Calculated properties

rev-vdW-DF2 on r²SCAN+rVV10 geometries gives the reaction Si-O + H2O → Si-OH + H-O of one molecule with one Si-O bond in borosilicate glass with a 4:15 molar ratio of boron to silicon (model composition Si₃₀B₈O₇₂) (via the lowest-energy TS located among the bonds studied) (remark: barely checked against measurements; the glass is a bond-switching model; probably about 0.2 eV too low, to judge by coupled cluster on molecules) an activation barrier (from the molecule's lowest state beside the bond) of 0.50 eV.
LC-ωPBE-D3(BJ)/SMD//B3LYP-D4 with no outer waters gives the aqueous conversion of [Zn(OH)2(H2O)3] (distorted trigonal bipyramidal, singlet) to [Zn(OH)2(H2O)2] (tetrahedral, singlet) (water gained or lost referenced to the liquid) (remark: not checked against measurements) a standard Gibbs energy change at 25 °C of -16.8 kJ/mol.